Task: estimate the HSE06 result for Ga<sub>4</sub>Si<sub>2</sub>SeS (I-4, tetragonal).
Answer: calculated density 4.122 g/cm³, nearest-neighbor distance averaged over all atoms 2.413 Å, unit cell dimension a 5.618 Å, unit cell dimension c 11.38 Å, average bond length from S to its 4 closest atoms 2.463 Å and average bond length from Se to its 4 closest atoms 2.546 Å

Q: What does PBEsol give for Ga<sub>2</sub>InMgAu<sub>4</sub>Y<sub>8</sub> (P2/m, monoclinic)?
A: The calculated density is 7.926 g/cm³, the nearest-neighbor distance averaged over all atoms is 3.003 Å, the unit cell dimension a is 8.807 Å, the lattice constant b is 5.076 Å, the unit cell dimension c is 8.846 Å and the ∠(a, c) of the conventional cell is 109.7 °.

Q: What does r2SCAN give for SnAu<sub>3</sub>Cu<sub>2</sub> (P1, triclinic)?
A: The calculated density is 13.89 g/cm³, the nearest-neighbor distance averaged over all atoms is 2.655 Å, the unit cell dimension a is 5.117 Å, the lattice constant b is 5.133 Å, the unit cell dimension c is 5.213 Å and the average bond length from Au to its 12 closest atoms is 2.930 Å.

Q: What does HSE06 give for MgZnPb6S6Se2 (Imm2)?
A: The calculated density is 6.950 g/cm³, the nearest-neighbor distance averaged over all atoms is 2.751 Å, the unit cell dimension a is 8.315 Å, the lattice constant b is 8.353 Å, the unit cell dimension c is 11.58 Å and the average bond length from Mg to its 6 closest atoms is 2.782 Å.

Q: What does r2SCAN give for SnGePb<sub>5</sub>Si (P222, orthorhombic)?
A: The calculated density is 7.345 g/cm³, the nearest-neighbor distance averaged over all atoms is 2.795 Å, the unit cell dimension a is 6.529 Å, the lattice constant b is 6.549 Å, the unit cell dimension c is 6.638 Å and the average bond length from Si to its 4 closest atoms is 2.742 Å.

Q: What does PBEsol give for Co<sub>8</sub>RhIr<sub>5</sub> (C2, monoclinic)?
A: The calculated density is 15.12 g/cm³, the nearest-neighbor distance averaged over all atoms is 2.480 Å, the unit cell dimension a is 4.441 Å, the lattice constant b is 17.96 Å, the unit cell dimension c is 4.441 Å and the ∠(a, c) of the conventional cell is 107.9 °.

Task: estimate the r2SCAN result for AgCo4MnTe7Se (R3m).
Answer: calculated density 7.106 g/cm³, nearest-neighbor distance averaged over all atoms 2.526 Å, unit cell dimension a 7.637 Å, unit cell dimension c 19.02 Å, average bond length from Se to its 4 closest atoms 2.458 Å and average bond length from Te to its 4 closest atoms 2.597 Å

Task: estimate the PBEsol result for Pt<sub>12</sub>Cr<sub>3</sub>V (Im-3m, cubic).
Answer: calculated density 18.36 g/cm³, nearest-neighbor distance averaged over all atoms 2.721 Å, unit cell dimension a 7.725 Å, average bond length from V to its 12 closest atoms 2.718 Å and average bond length from Cr to its 12 closest atoms 2.736 Å